Simulation summary

Q: What does r²SCAN-D4/SMD//B3LYP-D4 give for Si-C bond breaking by HF in the water-solvated Si(OH)3-CH3 cluster model of a low-permittivity organosilicate (plus 2 explicit H2O, etchant conc. 1 M, proceeding associatively) (remark: this method missed its lab check)?
A: The effective activation Gibbs energy at 25 °C (maximum rise above the lowest preceding minimum, reactants included) is 149.8 kJ mol⁻¹ and the base-10 logarithm of the per-bond Eyring rate in s⁻¹ at 25 °C and an etchant concentration of 1 mol L⁻¹ is -13.5.

Task: estimate the LC-ωPBE-D3(BJ)/SMD//B3LYP-D4 result for the aqueous cleavage of the Si-Br bond of Si(SiH3)3-Br (a cluster model of silicon after a halogen's etch) by F⁻ (1 further explicit water, etchant at 1 mol/L, associative path) (remark: this method missed its lab check; rough, as its top isn't a saddle; with so few waters the barrier may be far off).
Answer: effective activation Gibbs energy at 25 °C (maximum rise above the lowest preceding minimum, reactants included) 29.1 kJ mol⁻¹ and base-10 logarithm of the per-bond Eyring rate in s⁻¹ at 25 °C and an etchant concentration of 1 mol L⁻¹ 7.7

Q: What does LC-ωPBE-D3(BJ)/SMD//B3LYP-D4 give for the aqueous cleavage of the Si-O bond of SiF-O at a corner of the cube Si8O12, whose other corners bear H (a cluster model of SiO2) by HF (plus 3 explicit H2O, etchant conc. 1 M, proceeding associatively) (remark: this method missed its lab check)?
A: The effective activation Gibbs energy at 25 °C (maximum rise above the lowest preceding minimum, reactants included) is 65.7 kJ mol⁻¹ and the base-10 logarithm of the per-bond Eyring rate in s⁻¹ at 25 °C and an etchant concentration of 1 mol L⁻¹ is 1.3.

Task: estimate the LC-ωPBE-D3(BJ)/SMD//B3LYP-D4 result for the aqueous cleavage of the Si-O bond of Si(CH=CH2)(CH3)2-OSiH3 (a cluster model of a silylated oxide or low-k film) by OH⁻ (plus 3 explicit H2O, etchant conc. 1 M, proceeding associatively) (remark: this method missed its lab check).
Answer: effective activation Gibbs energy at 25 °C (maximum rise above the lowest preceding minimum, reactants included) 71.0 kJ mol⁻¹ and base-10 logarithm of the per-bond Eyring rate in s⁻¹ at 25 °C and an etchant concentration of 1 mol L⁻¹ 0.3

Q: What does ωB97M-V/C-PCM//B3LYP-D4 give for the reaction of H2O2 with VO(OH)2–OVO(OH)2 (model compound for V2O5) in water that cleaves the V–O linkage but not the reagent's O–O bond (plus 3 explicit H2O, etchant conc. 1 M, route beginning with attachment of the incoming group to the metal) (remark: this method missed its lab check; the metal has fewer neighbors than in many solids, so may react far more easily than its film; the metal may hold too few waters; ωB97M-V's barriers on metals are below measured ones; forms with a further bridge, which can be much lower, were left out)?
A: The effective activation Gibbs energy at 25 °C (maximum rise above the lowest preceding minimum, reactants included) is 51.4 kJ mol⁻¹ and the base-10 logarithm of the per-bond Eyring rate in s⁻¹ at 25 °C and an etchant concentration of 1 mol L⁻¹ is 3.8.

Task: estimate the LC-ωPBE-D3(BJ)/SMD//B3LYP-D4 result for aqueous hydrolysis of the silicon–nitrogen bond by H2O in silicon nitride modeled as the SiF3-NHSiH3 cluster (associative pathway in pure water, 2 extra explicit H2O) (remark: this method missed its lab check; ωB97M-V's Si-N barriers are far below those from measured etch rates).
Answer: effective activation Gibbs energy at 25 °C (maximum rise above the lowest preceding minimum, reactants included) 44.5 kJ mol⁻¹ and log10 of the pseudo-first-order Eyring rate constant per bond in s⁻¹ at 25 °C in pure water 5.0

Q: What does LC-ωPBE-D3(BJ)/SMD//B3LYP-D4 give for H3O⁺-promoted hydrolysis of the Si–F bond of Si(OH)3-F in aqueous acid (etchant at 1 mol/L, no additional explicit waters, associative path) (remark: this method missed its lab check; with so few waters the barrier may be far off)?
A: The effective activation Gibbs energy at 25 °C (maximum rise above the lowest preceding minimum, reactants included) is 136.3 kJ mol⁻¹ and the base-10 logarithm of the per-bond Eyring rate in s⁻¹ at 25 °C and an etchant concentration of 1 mol L⁻¹ is -11.1.

Q: What does ωB97M-V/SMD//B3LYP-D4 give for the aqueous cleavage of the Ge-Si bond of GeH2F-SiH3 (a cluster model of SiGe) by HF2⁻ (3 further explicit waters, etchant at 1 mol/L, associative path) (remark: this method missed its lab check; rough, as its top isn't a saddle; ωB97M-V's barriers for Ge and SiGe are far above those from measured etch rates)?
A: The effective activation Gibbs energy at 25 °C (maximum rise above the lowest preceding minimum, reactants included) is 150.2 kJ mol⁻¹, the base-10 logarithm of the per-bond Eyring rate in s⁻¹ at 25 °C and an etchant concentration of 1 mol L⁻¹ is -13.5 and the log10 of the bimolecular Eyring rate constant per bond (L mol⁻¹ s⁻¹, 25 °C, dilute limit) is -13.5.

Task: estimate the r²SCAN-D4/SMD//B3LYP-D4 result for the reaction of HF with VO(OH)2–OVO(OH)2 (model compound for V2O5) that cleaves the V–O linkage in aqueous solution (plus 3 explicit H2O, etchant conc. 1 M, route beginning with attachment of the incoming group to the metal) (remark: this method missed its lab check; the metal has fewer neighbors than in many solids, so may react far more easily than its film; the metal may hold too few waters; ωB97M-V's barriers on metals are below measured ones; forms with a further bridge, which can be much lower, were left out).
Answer: effective activation Gibbs energy at 25 °C (maximum rise above the lowest preceding minimum, reactants included) 52.6 kJ mol⁻¹ and base-10 logarithm of the per-bond Eyring rate in s⁻¹ at 25 °C and an etchant concentration of 1 mol L⁻¹ 3.6

Q: What does r²SCAN-D4/SMD//B3LYP-D4 give for the aqueous cleavage of the Zn-Te bond of Zn(OH)(H2O)2-TeH (a cluster model of ZnTe) by OH⁻ (3 further explicit waters, etchant at 1 mol/L, hydrolysis) (remark: this method missed its lab check; the metal has fewer neighbors than in many solids, so may react far more easily than its film; the metal may hold too few waters; ωB97M-V's barriers on metals are below measured ones)?
A: The effective activation Gibbs energy at 25 °C (maximum rise above the lowest preceding minimum, reactants included) is 43.2 kJ mol⁻¹ and the base-10 logarithm of the per-bond Eyring rate in s⁻¹ at 25 °C and an etchant concentration of 1 mol L⁻¹ is 5.2.

Task: estimate the ωB97M-V/C-PCM//B3LYP-D4 result for the aqueous cleavage of the Si-O bond of SiF3-OSiH3 (a cluster model of SiO2) by HF2⁻ (6 further explicit waters, etchant at 1 mol/L, associative path) (remark: this method missed its lab check).
Answer: effective activation Gibbs energy at 25 °C (maximum rise above the lowest preceding minimum, reactants included) 35.3 kJ mol⁻¹ and base-10 logarithm of the per-bond Eyring rate in s⁻¹ at 25 °C and an etchant concentration of 1 mol L⁻¹ 6.6

Task: estimate the PBE0-D3(BJ)/SMD//B3LYP-D4 result for the reaction of H3PO4 with TaO(OH)2–OTaO(OH)2 (model compound for Ta2O5) that cleaves the Ta–O linkage in aqueous solution (no further explicit solvent waters, etchant at 1 M, metal binds the new group first) (remark: this method missed its lab check; the metal has fewer neighbors than in many solids, so may react far more easily than its film; the metal may hold too few waters; ωB97M-V's barriers on metals are below measured ones; forms with a further bridge, which can be much lower, were left out).
Answer: effective activation Gibbs energy at 25 °C (maximum rise above the lowest preceding minimum, reactants included) 61.5 kJ mol⁻¹ and base-10 logarithm of the per-bond Eyring rate in s⁻¹ at 25 °C and an etchant concentration of 1 mol L⁻¹ 2.0

Q: What does ωB97M-V/C-PCM//B3LYP-D4 give for hydrolytic cleavage of the silicon–oxygen bond of the SiGe model compound SiH(GeH3)2-OH by H2O in an aqueous medium (associative pathway in pure water, 3 extra explicit H2O) (remark: this method missed its lab check)?
A: The effective activation Gibbs energy at 25 °C (maximum rise above the lowest preceding minimum, reactants included) is 97.3 kJ mol⁻¹ and the log10 of the pseudo-first-order Eyring rate constant per bond in s⁻¹ at 25 °C in pure water is -4.2.

Task: estimate the PBE0-D3(BJ)/SMD//B3LYP-D4 result for the aqueous cleavage of the Si-O bond of Si(OH)F2-OSi(OH)3 (a cluster model of SiO2) by water (helped by NH3) (3 further explicit waters, etchant at 1 mol/L, associative path) (remark: this method missed its lab check).
Answer: effective activation Gibbs energy at 25 °C (maximum rise above the lowest preceding minimum, reactants included) 53.0 kJ mol⁻¹ and base-10 logarithm of the per-bond Eyring rate in s⁻¹ at 25 °C and an etchant concentration of 1 mol L⁻¹ 3.5

Task: estimate the LC-ωPBE-D3(BJ)/SMD//B3LYP-D4 result for the Si–Si bond-breaking reaction in H2O solution between the OH⁻ anion and a corner Si(OH)-Si unit of the H-saturated Si10 cage representing a silicon (111) facet (plus 3 explicit H2O, etchant conc. 1 M, proceeding associatively) (remark: this method missed its lab check).
Answer: effective activation Gibbs energy at 25 °C (maximum rise above the lowest preceding minimum, reactants included) 63.1 kJ mol⁻¹ and base-10 logarithm of the per-bond Eyring rate in s⁻¹ at 25 °C and an etchant concentration of 1 mol L⁻¹ 1.7

Task: estimate the PBE0-D3(BJ)/SMD//B3LYP-D4 result for HF2⁻-mediated Si–Ge bond scission in the SiGe model cluster Si(OH)F2-GeH3 in water (plus 3 explicit H2O, etchant conc. 1 M, proceeding associatively) (remark: this method missed its lab check; ωB97M-V's barriers for Ge and SiGe are far above those from measured etch rates).
Answer: effective activation Gibbs energy at 25 °C (maximum rise above the lowest preceding minimum, reactants included) 41.8 kJ mol⁻¹ and base-10 logarithm of the per-bond Eyring rate in s⁻¹ at 25 °C and an etchant concentration of 1 mol L⁻¹ 5.5

Q: What does ωB97M-V/C-PCM//B3LYP-D4 give for Si–N scission by HF2⁻(aq) at SiF2-NH in cyclo-SiF2NH(SiH2NH) (Si3N4 cluster model) (3 additional explicit waters, etchant concentration 1 mol/L, associative mechanism, alternative to the lowest-energy path located) (remark: this method missed its lab check; ωB97M-V's Si-N barriers are far below those from measured etch rates)?
A: The effective activation Gibbs energy at 25 °C (maximum rise above the lowest preceding minimum, reactants included) is 31.7 kJ mol⁻¹.

Q: What does LC-ωPBE-D3(BJ)/SMD//B3LYP-D4 give for HO2⁻ attack on the Ta-N bond of TaO(OH)2-NHTaO(OH)2 in water, with the O-O bond of HO2⁻ kept intact (cluster model of an oxidised Ta nitride surface) (plus 3 explicit H2O, etchant conc. 1 M, route beginning with attachment of the incoming group to the metal) (remark: this method missed its lab check; the metal has fewer neighbors than in many solids, so may react far more easily than its film; the metal may hold too few waters; ωB97M-V's barriers on metals are below measured ones; forms with a further bridge, which can be much lower, were left out)?
A: The effective activation Gibbs energy at 25 °C (maximum rise above the lowest preceding minimum, reactants included) is 69.2 kJ mol⁻¹ and the base-10 logarithm of the per-bond Eyring rate in s⁻¹ at 25 °C and an etchant concentration of 1 mol L⁻¹ is 0.7.

Task: estimate the ωB97M-V/SMD//B3LYP-D4 result for Ge–O bond cleavage in Ge(OH)3-OGe(OH)3 (a cluster model of GeO2) by F⁻ in aqueous solution (4 additional explicit waters, etchant concentration 1 mol/L, associative mechanism, alternative to the lowest-energy path located) (remark: this method missed its lab check).
Answer: effective activation Gibbs energy at 25 °C (maximum rise above the lowest preceding minimum, reactants included) 65.5 kJ mol⁻¹

Q: What does LC-ωPBE-D3(BJ)/SMD//B3LYP-D4 give for the aqueous cleavage of the Si-O bond of Si(OH)2F-OH by HF with H3PO4 (3 further explicit waters, etchant at 1 mol/L, its parts already together, associative path) (remark: this method missed its lab check)?
A: The effective activation Gibbs energy at 25 °C (maximum rise above the lowest preceding minimum, reactants included) is 46.1 kJ mol⁻¹ and the lg(k/s⁻¹) per bond from Eyring theory at 25 °C and c(preassociated etchant) = 1 mol/L is 4.7.

Q: What does ωB97M-V/C-PCM//B3LYP-D4 give for the aqueous cleavage of the B-O bond of B(OH)F-OSi(OH)3 (a cluster model of borosilicate glass) by HO2⁻ (keeping its O-O bond) (plus 3 explicit H2O, etchant conc. 1 M, proceeding associatively) (remark: this method missed its lab check)?
A: The effective activation Gibbs energy at 25 °C (maximum rise above the lowest preceding minimum, reactants included) is 84.9 kJ mol⁻¹ and the base-10 logarithm of the per-bond Eyring rate in s⁻¹ at 25 °C and an etchant concentration of 1 mol L⁻¹ is -2.1.

Q: What does PBE0-D3(BJ)/SMD//B3LYP-D4 give for NH3-assisted aqueous H2O2 oxidation of Si-H in the Si(SiH3)2(OH)-H model cluster of silicon (3 further explicit H2O molecules, [etchant] 1 M, preassociated, alternative path, one-step oxidation pathway) (remark: this method missed its lab check)?
A: The effective activation Gibbs energy at 25 °C (maximum rise above the lowest preceding minimum, reactants included) is 84.5 kJ mol⁻¹.

Q: What does LC-ωPBE-D3(BJ)/SMD//B3LYP-D4 give for hydrolytic cleavage of the silicon–oxygen bond of the SiO2 model compound Si(OH)2F-OSiH3 by H2O in an aqueous medium (associative pathway in pure water, 6 extra explicit H2O) (remark: this method missed its lab check)?
A: The effective activation Gibbs energy at 25 °C (maximum rise above the lowest preceding minimum, reactants included) is 48.3 kJ mol⁻¹ and the log10 of the pseudo-first-order Eyring rate constant per bond in s⁻¹ at 25 °C in pure water is 4.3.

Q: What does r²SCAN-D4/SMD//B3LYP-D4 give for cleavage of the SiH(OH)-Si back bond (the Si-Si bond) by water with NH3 as helper on an edge of a ten-atom Si cluster capped with H, representing a Si(100) face, in aqueous solution (3 more waters included explicitly, 1 mol dm⁻³ etchant, proceeds directly with no adduct) (remark: this method missed its lab check)?
A: The effective activation Gibbs energy at 25 °C (maximum rise above the lowest preceding minimum, reactants included) is 36.1 kJ mol⁻¹ and the base-10 logarithm of the per-bond Eyring rate in s⁻¹ at 25 °C and an etchant concentration of 1 mol L⁻¹ is 6.5.

Task: estimate the r²SCAN-D4/SMD//B3LYP-D4 result for the aqueous cleavage of the Si-Si bond of SiH(OSiH3)2-SiH3 (a cluster model of silicon's native oxide) by HF with H3O⁺ (3 more waters included explicitly, 1 mol dm⁻³ etchant with its components already associated, proceeds associatively) (remark: this method missed its lab check).
Answer: effective activation Gibbs energy at 25 °C (maximum rise above the lowest preceding minimum, reactants included) 125.6 kJ mol⁻¹ and lg(k/s⁻¹) per bond from Eyring theory at 25 °C and c(preassociated etchant) = 1 mol/L -9.2

Task: estimate the r²SCAN-D4/SMD//B3LYP-D4 result for the aqueous cleavage of the Si-N bond of Si(CH2SiH3)(OH)2-NHSiH3 (a cluster model of SiCN) by OH⁻ with N(CH3)4⁺ (3 further explicit waters, etchant at 1 mol/L, its parts already together, associative path) (remark: this method missed its lab check; ωB97M-V's Si-N barriers are far below those from measured etch rates).
Answer: effective activation Gibbs energy at 25 °C (maximum rise above the lowest preceding minimum, reactants included) 65.8 kJ mol⁻¹ and lg(k/s⁻¹) per bond from Eyring theory at 25 °C and c(preassociated etchant) = 1 mol/L 1.3

Q: What does DLPNO-CCSD(T)/CBS//B3LYP-D4 plus ωB97M-V/SMD solvation give for HF-mediated hydrolytic cleavage of the Si–Br bond of SiH3-Br in water (plus 3 explicit H2O, etchant conc. 1 M, proceeding associatively) (remark: this method missed its lab check; another of the molecules may react from a side branch more easily; another path, with a much lower barrier, may be taken instead; rough, as its top isn't a saddle)?
A: The effective activation Gibbs energy at 25 °C (maximum rise above the lowest preceding minimum, reactants included) is 31.8 kJ mol⁻¹ and the base-10 logarithm of the per-bond Eyring rate in s⁻¹ at 25 °C and an etchant concentration of 1 mol L⁻¹ is 7.2.

Task: estimate the ωB97M-V/SMD//B3LYP-D4 result for the aqueous cleavage of the Si-As bond of SiH2(OH)-AsH2 (a cluster model of arsenic-doped silicon) by water (helped by H3PO4) (3 more waters included explicitly, 1 mol dm⁻³ etchant, proceeds directly with no adduct) (remark: this method missed its lab check).
Answer: effective activation Gibbs energy at 25 °C (maximum rise above the lowest preceding minimum, reactants included) 83.4 kJ mol⁻¹, base-10 logarithm of the per-bond Eyring rate in s⁻¹ at 25 °C and an etchant concentration of 1 mol L⁻¹ -1.8 and log10 of the bimolecular Eyring rate constant per bond (L mol⁻¹ s⁻¹, 25 °C, dilute limit) -1.8

Q: What does PBE0-D3(BJ)/SMD//B3LYP-D4 give for the aqueous cleavage of the Si-Si bond of SiH(OSiH3)(SiH3)-SiH3 (a cluster model of silicon's native oxide) by HF with H3O⁺ (3 additional explicit water molecules, 1 M preassociated etchant, direct pathway without adduct formation) (remark: this method missed its lab check)?
A: The effective activation Gibbs energy at 25 °C (maximum rise above the lowest preceding minimum, reactants included) is 129.8 kJ mol⁻¹ and the lg(k/s⁻¹) per bond from Eyring theory at 25 °C and c(preassociated etchant) = 1 mol/L is -9.9.

Q: What does ωB97M-V/C-PCM//B3LYP-D4 give for the aqueous cleavage of the Si-As bond of SiH2(OH)-AsH2 (a cluster model of arsenic-doped silicon) by HF with H3O⁺ (3 more waters included explicitly, 1 mol dm⁻³ etchant with its components already associated, proceeds associatively) (remark: this method missed its lab check)?
A: The effective activation Gibbs energy at 25 °C (maximum rise above the lowest preceding minimum, reactants included) is 60.1 kJ mol⁻¹ and the lg(k/s⁻¹) per bond from Eyring theory at 25 °C and c(preassociated etchant) = 1 mol/L is 2.3.

Task: estimate the LC-ωPBE-D3(BJ)/SMD//B3LYP-D4 result for Ge–O bond breaking by HF(aq) in the oxide of SiGe modeled as a Ge(OH)3-OSiH3 cluster (no extra explicit waters, [etchant] = 1 mol/L, alternative (non-lowest) associative route) (remark: this method missed its lab check).
Answer: effective activation Gibbs energy at 25 °C (maximum rise above the lowest preceding minimum, reactants included) 80.8 kJ mol⁻¹

Q: What does r²SCAN-D4/SMD//B3LYP-D4 give for H2PO4⁻-mediated Si–O bond scission in the SiO2 model cluster Si(OSiH3)2(OH)-OH in water (3 additional explicit waters, etchant concentration 1 mol/L, associative mechanism, alternative to the lowest-energy path located) (remark: this method missed its lab check)?
A: The effective activation Gibbs energy at 25 °C (maximum rise above the lowest preceding minimum, reactants included) is 45.7 kJ mol⁻¹.